Computed values

[r2SCAN meta-GGA] Sr2Au4Zn3In in P-4m2: bulk elastic modulus = 72 GPa
[r2SCAN meta-GGA] Ti3In5 in P2_1/m: Ti 3d electron count per atom (filled states) = 3.0, E_F-referenced center of mass of the occupied Ti 3d partial DOS = -1.31 eV, In 5s electron count per atom (filled states) = 1.1, E_F-referenced center of mass of the occupied In 5s partial DOS = -6.04 eV, In 5p electron count per atom (filled states) = 2.2, E_F-referenced center of mass of the occupied In 5p partial DOS = -3.52 eV
[r2SCAN with spin–orbit coupling] Cs6H5F in C2/m: valence-band spin splitting Δ_v = 0.00 meV, linear spin-splitting coefficient for holes = 0.00 eV Å, conduction-band spin splitting Δ_c = 0.00 meV, k-linear conduction-band spin-splitting coefficient = 0.00 eV Å
[r2SCAN meta-GGA] ScZr5 in Amm2: avg. Bader charge (Sc) = 1.13 e, avg. Bader charge (Zr) = -0.22 e